Calculated properties

WC run on La6AlCrO2 (space group Fm-3m) (remark: doubtful: it includes the strain energy of another functional's geometry) finished: E_mix (ref. La3AlO and La3CrO, both Pm-3m) = 14.28 meV atom⁻¹